Calculated properties

Calculations on a (11-20)-oriented hexagonal NaNbSeS surface (P-6m2) (slab thickness = 8.5 Å) with DFT (LDA) yield an EA of 3.78 eV.
Calculations on a (100)-oriented tetragonal TiBrCl surface (P4/nmm) (slab thickness = 6.9 Å) with DFT-HSE06 yield an EA of 2.59 eV.
Calculations on a (11-20)-oriented hexagonal TiSiC2 surface (P63mc) (slab thickness = 6.4 Å) with DFT-PBE yield an EA of 3.45 eV.
Calculations on a (001) thin film of SrH2 (~14 Å thick, outermost H replaced by Cl) with PBE+D3(BJ) yield an EA of 2.47 eV.
With DFT-PBE, we obtain for a free-standing 2D crystal of hexagonal MoSeTe (P63mc) (number of layers: 2) (remark: doubtful) an EA of 4.78 eV.
With AM05, we obtain for a (110)-oriented zinc-blende Si0.5Ge0.5 surface (F-43m) (H-terminated 17.6 Å slab) an EA of 3.41 eV.
With DFT-PBEsol, we obtain for a (10-10)-oriented wurtzite AlSb surface (slab thickness = 15.1 Å) an EA of 3.92 eV. Experimentally, AlSb (zincblende, F-43m) has an electron affinity of 3.65 eV.
With PBE0@PBE, we obtain for a (11-20)-oriented layered α-LiAlO2 surface (slab thickness = 8.4 Å) an EA of 1.61 eV.
With DFT-PBEsol, we obtain for a (11-20)-oriented rhombohedral ordered CdS0.5Se0.5 surface (R-3m) (slab thickness = 7.9 Å) an EA of 5.05 eV.
Calculations on a free-standing 2D crystal of monoclinic BaPbSn2F8 (C2/m) (1-layer slab) with rev-vdW-DF2 yield an EA of 1.95 eV.
With DFT (LDA), we obtain for a free-standing 2D crystal of orthorhombic HfZrO3Te (Pmm2) (number of layers: 2) (remark: doubtful) an EA of 4.26 eV.
With PBE+D3(BJ), we obtain for a (110)-oriented sphalerite-type CdTe surface (slab thickness = 11.7 Å) an EA of 4.01 eV. Measurements on CdTe (F-43m) find an electron affinity of 4.5 eV (300 K).